First-principles data

2-atom tungsten cluster on the (111) surface of silicon, each top Si atom capped by one H, energetically lowest form found, including reactive binding to the surface / rev-vdW-DF2 (remark: the same calculation in r2SCAN+rVV10 missed its lab check; it reacts with the surface, and a lower structure may well be missing) / energy released per atom when isolated adatoms aggregate into the cluster (positive if exothermic): 0.14 eV / E_form per atom (vs. bulk metal): 3.31 eV / per-atom atomisation energy of the adsorbed cluster into gas-phase atoms, leaving the clean slab: 5.42 eV
6-atom iron nucleus on the clean TiN(100) surface, most stable cluster geometry obtained, surface reaction not included / RPBE (remark: the same calculation in r2SCAN+rVV10 missed its lab check) / energy released per atom when isolated adatoms aggregate into the cluster (positive if exothermic): 1.15 eV / ΔE for detaching one adatom to infinite separation on the surface: 1.33 eV / E_form per atom (vs. bulk metal): 1.27 eV / per-atom atomisation energy of the adsorbed cluster into gas-phase atoms, leaving the clean slab: 3.00 eV / energy cost of dividing into two surface-bound clusters with 4 and 2 atoms: 2.03 eV / energy cost of dividing into two surface-bound clusters with 3 and 3 atoms: 2.62 eV
supported Ir cluster of 5 atoms on α-SiO2(101) (cristobalite) with 4.9 single SiOH/nm², most stable cluster geometry obtained, surface reaction not included / rev-vdW-DF2 (remark: the same calculation in r2SCAN+rVV10 missed its lab check; may include a change of the surface itself; rests on an intact structure that is metastable against reacting with the surface; the flat form isn't level) / energy released per atom when isolated adatoms aggregate into the cluster (positive if exothermic): 2.78 eV / ΔE for detaching one adatom to infinite separation on the surface: 3.20 eV / E_form per atom (vs. bulk metal): 3.41 eV / per-atom atomisation energy of the adsorbed cluster into gas-phase atoms, leaving the clean slab: 4.30 eV / energy cost of dividing into two surface-bound clusters with 3 and 2 atoms: 4.27 eV
2-atom silver nucleus on the clean AlN(10-10) surface, most stable cluster geometry obtained, surface reaction not included / r2SCAN+rVV10 (remark: this method missed its lab check) / energy released per atom when isolated adatoms aggregate into the cluster (positive if exothermic): 0.59 eV / ΔE for detaching one adatom to infinite separation on the surface: 1.18 eV / E_form per atom (vs. bulk metal): 0.90 eV / per-atom atomisation energy of the adsorbed cluster into gas-phase atoms, leaving the clean slab: 2.27 eV
Ru_5 cluster on a 1T-HfS2 monolayer, most stable cluster geometry obtained, surface reaction not included / rev-vdW-DF2 (remark: the same calculation in r2SCAN+rVV10 missed its lab check; a larger cell may hold a lower, longer shape; rests on an intact structure that is metastable against reacting with the surface) / energy released per atom when isolated adatoms aggregate into the cluster (positive if exothermic): 0.34 eV / ΔE for detaching one adatom to infinite separation on the surface: 0.35 eV / E_form per atom (vs. bulk metal): 1.91 eV / per-atom atomisation energy of the adsorbed cluster into gas-phase atoms, leaving the clean slab: 5.25 eV
Al 3-atom cluster on the bare (001) face of tetragonal W2N (β-Mo2N-type), most stable cluster geometry obtained, surface reaction not included / r2SCAN+rVV10 (remark: this method missed its lab check; the program warned about an electronic state; the slab's magnetism may be an artefact; the surface is metastable, as it has a lower form) / energy released per atom when isolated adatoms aggregate into the cluster (positive if exothermic): 0.08 eV / ΔE for detaching one adatom to infinite separation on the surface: 0.35 eV / E_form per atom (vs. bulk metal): -0.84 eV / per-atom atomisation energy of the adsorbed cluster into gas-phase atoms, leaving the clean slab: 4.58 eV
Al5 cluster on Ir(111), most stable cluster geometry obtained, surface reaction not included / r2SCAN+rVV10 (remark: this method missed its lab check; a larger cell may hold a lower, longer shape) / energy released per atom when isolated adatoms aggregate into the cluster (positive if exothermic): 0.17 eV / ΔE for detaching one adatom to infinite separation on the surface: 0.23 eV / E_form per atom (vs. bulk metal): -1.19 eV / per-atom atomisation energy of the adsorbed cluster into gas-phase atoms, leaving the clean slab: 4.93 eV / energy cost of dividing into two surface-bound clusters with 3 and 2 atoms: 0.28 eV
In3 cluster on Co(0001), most stable cluster geometry obtained, surface reaction not included / RPBE (remark: the same calculation in r2SCAN+rVV10 missed its lab check) / energy released per atom when isolated adatoms aggregate into the cluster (positive if exothermic): 0.04 eV / ΔE for detaching one adatom to infinite separation on the surface: 0.08 eV / per-atom atomisation energy of the adsorbed cluster into gas-phase atoms, leaving the clean slab: 2.45 eV
Ta2 cluster on W(110), most stable cluster geometry obtained, surface reaction not included / DFT-PBEsol (remark: the same calculation in r2SCAN+rVV10 missed its lab check) / energy released per atom when isolated adatoms aggregate into the cluster (positive if exothermic): 0.24 eV / ΔE for detaching one adatom to infinite separation on the surface: 0.48 eV / E_form per atom (vs. bulk metal): 0.75 eV / per-atom atomisation energy of the adsorbed cluster into gas-phase atoms, leaving the clean slab: 8.18 eV
supported cluster of 3 rhodium atoms on bare β-Si3N4(0001), most stable cluster geometry obtained, surface reaction not included / rev-vdW-DF2 (remark: the same calculation in r2SCAN+rVV10 missed its lab check; the surface is metastable, as it has a lower form) / energy released per atom when isolated adatoms aggregate into the cluster (positive if exothermic): 0.24 eV / ΔE for detaching one adatom to infinite separation on the surface: 0.37 eV / E_form per atom (vs. bulk metal): 0.54 eV / per-atom atomisation energy of the adsorbed cluster into gas-phase atoms, leaving the clean slab: 5.57 eV
4-atom Ni nucleus on a substrate-free MoS2 monolayer with one S vacancy for every 16 top S sites, most stable cluster geometry obtained, surface reaction not included / rev-vdW-DF2 (remark: the same calculation in r2SCAN+rVV10 missed its lab check; each separated part has a vacancy of its own) / energy released per atom when isolated adatoms aggregate into the cluster (positive if exothermic): -0.57 eV / ΔE for detaching one adatom to infinite separation on the surface: -1.04 eV / energy cost of dividing into two surface-bound clusters with 2 and 2 atoms: -0.06 eV
3-atom titanium cluster supported on hydroxylated α-Al2O3(0001) bearing 15.3 bridging OH per square nanometre, energetically lowest form found, including reactive binding to the surface / DFT-PBEsol (remark: the same calculation in r2SCAN+rVV10 missed its lab check; it reacts with the surface, and a lower structure may well be missing) / energy released per atom when isolated adatoms aggregate into the cluster (positive if exothermic): 3.94 eV / E_form per atom (vs. bulk metal): 0.38 eV / per-atom atomisation energy of the adsorbed cluster into gas-phase atoms, leaving the clean slab: 5.45 eV
cluster of 2 Pt atoms on Pt(111), most stable cluster geometry obtained, surface reaction not included / RPBE (remark: the same calculation in r2SCAN+rVV10 missed its lab check) / energy released per atom when isolated adatoms aggregate into the cluster (positive if exothermic): 0.12 eV / ΔE for detaching one adatom to infinite separation on the surface: 0.24 eV / E_form per atom (vs. bulk metal): 0.84 eV / per-atom atomisation energy of the adsorbed cluster into gas-phase atoms, leaving the clean slab: 3.99 eV
adsorbed silver cluster of 4 atoms on single-layer WS2, most stable cluster geometry obtained, surface reaction not included / DFT-PBEsol (remark: the same calculation in r2SCAN+rVV10 missed its lab check) / energy released per atom when isolated adatoms aggregate into the cluster (positive if exothermic): 0.96 eV / ΔE for detaching one adatom to infinite separation on the surface: 1.46 eV / E_form per atom (vs. bulk metal): 1.45 eV / per-atom atomisation energy of the adsorbed cluster into gas-phase atoms, leaving the clean slab: 1.64 eV / energy cost of dividing into two surface-bound clusters with 2 and 2 atoms: 1.37 eV
2-atom In cluster on Ru(0001), with a full layer of H in fcc hollows, most stable cluster geometry obtained, surface reaction not included / r2SCAN+rVV10 (remark: this method missed its lab check) / energy released per atom when isolated adatoms aggregate into the cluster (positive if exothermic): 0.02 eV / ΔE for detaching one adatom to infinite separation on the surface: 0.04 eV / per-atom atomisation energy of the adsorbed cluster into gas-phase atoms, leaving the clean slab: 2.58 eV
cluster of 4 Rh atoms on the bare monoclinic HfO2(-111) surface, most stable cluster geometry obtained, surface reaction not included / DFT-PBEsol (remark: the same calculation in r2SCAN+rVV10 missed its lab check; rests on an intact structure that is metastable against reacting with the surface) / energy released per atom when isolated adatoms aggregate into the cluster (positive if exothermic): 1.24 eV / ΔE for detaching one adatom to infinite separation on the surface: 2.31 eV
graphene-supported Ni_3 cluster, most stable cluster geometry obtained, surface reaction not included / rev-vdW-DF2 (remark: the same calculation in r2SCAN+rVV10 missed its lab check) / energy released per atom when isolated adatoms aggregate into the cluster (positive if exothermic): 0.89 eV / ΔE for detaching one adatom to infinite separation on the surface: 1.79 eV / E_form per atom (vs. bulk metal): 2.43 eV
Pt4 cluster on Ag(111), most stable cluster geometry obtained, surface reaction not included / RPBE (remark: the same calculation in r2SCAN+rVV10 missed its lab check; rests on an intact structure that is metastable against reacting with the surface) / energy released per atom when isolated adatoms aggregate into the cluster (positive if exothermic): 0.56 eV / ΔE for detaching one adatom to infinite separation on the surface: 0.79 eV / E_form per atom (vs. bulk metal): 1.08 eV / per-atom atomisation energy of the adsorbed cluster into gas-phase atoms, leaving the clean slab: 3.75 eV / energy cost of dividing into two surface-bound clusters with 2 and 2 atoms: 1.15 eV
adsorbed tin cluster of 6 atoms on single-layer WSe2, most stable cluster geometry obtained, surface reaction not included / r2SCAN+rVV10 (remark: this method missed its lab check) / energy released per atom when isolated adatoms aggregate into the cluster (positive if exothermic): 1.81 eV / ΔE for detaching one adatom to infinite separation on the surface: 2.56 eV / per-atom atomisation energy of the adsorbed cluster into gas-phase atoms, leaving the clean slab: 2.79 eV / energy cost of dividing into two surface-bound clusters with 4 and 2 atoms: 3.14 eV / energy cost of dividing into two surface-bound clusters with 3 and 3 atoms: 3.71 eV
Pt6 cluster on Cu(111), most stable cluster geometry obtained, surface reaction not included / DFT-PBEsol (remark: the same calculation in r2SCAN+rVV10 missed its lab check; a larger cell may hold a lower, longer shape) / energy released per atom when isolated adatoms aggregate into the cluster (positive if exothermic): 0.79 eV / ΔE for detaching one adatom to infinite separation on the surface: 1.50 eV / E_form per atom (vs. bulk metal): 0.70 eV / energy cost of dividing into two surface-bound clusters with 4 and 2 atoms: 2.09 eV / energy cost of dividing into two surface-bound clusters with 3 and 3 atoms: 1.81 eV
2-atom manganese nucleus on the clean GaN(10-10) surface, most stable cluster geometry obtained, surface reaction not included / rev-vdW-DF2 (remark: the same calculation in r2SCAN+rVV10 missed its lab check) / energy released per atom when isolated adatoms aggregate into the cluster (positive if exothermic): 0.19 eV / ΔE for detaching one adatom to infinite separation on the surface: 0.38 eV / per-atom atomisation energy of the adsorbed cluster into gas-phase atoms, leaving the clean slab: 2.52 eV
2-atom Cu cluster on θ-TaN(0001) terminated by one monolayer of NH in the next N positions, most stable cluster geometry obtained, surface reaction not included / DFT-PBEsol (remark: the same calculation in r2SCAN+rVV10 missed its lab check; an idealized termination) / energy released per atom when isolated adatoms aggregate into the cluster (positive if exothermic): -0.04 eV / ΔE for detaching one adatom to infinite separation on the surface: -0.09 eV / E_form per atom (vs. bulk metal): 2.10 eV / per-atom atomisation energy of the adsorbed cluster into gas-phase atoms, leaving the clean slab: 1.98 eV
Co6 cluster on Rh(111), most stable cluster geometry obtained, surface reaction not included / DFT-PBEsol (remark: the same calculation in r2SCAN+rVV10 missed its lab check) / energy released per atom when isolated adatoms aggregate into the cluster (positive if exothermic): 0.67 eV / ΔE for detaching one adatom to infinite separation on the surface: 0.97 eV / E_form per atom (vs. bulk metal): 0.74 eV / per-atom atomisation energy of the adsorbed cluster into gas-phase atoms, leaving the clean slab: 5.08 eV / energy cost of dividing into two surface-bound clusters with 4 and 2 atoms: 1.54 eV / energy cost of dividing into two surface-bound clusters with 3 and 3 atoms: 1.19 eV